Computed values

thermal ALD of TiAl on Al-terminated γ-TiAl(110) from TiBr4, then AlI3, then H2, doses: 10 Pa for 2 s then 100 Pa for 10 s then 100 Pa for 10 s, with 5 s purges
functional: a mean-field microkinetic model on RPBE//rev-vdW-DF2 (worse than guessing on published processes)
remark: this model missed its lab check; saturation is unsure, as dense layers rebuild the surface; etching; that may be false, as this functional puts deposition too far uphill
net Al growth per cycle (100 °C): -0.17 atoms/nm²
net Ti growth per cycle (100 °C): -0.17 atoms/nm²

three-pulse thermal ALD process for IrAl with IrCl(CO)3 first, Al(CH3)2Cl second and H2 third on Al- and Ir-co-terminated IrAl(110), doses: 10 Pa for 2 s then 100 Pa for 10 s then 100 Pa for 10 s, with 5 s purges
functional: a mean-field microkinetic model on rev-vdW-DF2 (worse than guessing on published processes)
remark: this model missed its lab check; growth from the precursor alone may be false; the model has no sink for the precursor's carbon, so any that stays limits growth; saturation is unsure, as dense layers rebuild the surface; unlimited, CVD-like growth from an endless supply of gas; the amount may depend on the film's assumed reach
net Al growth per cycle (400 °C): 190 atoms/nm²
net Ir growth per cycle (400 °C): 190 atoms/nm²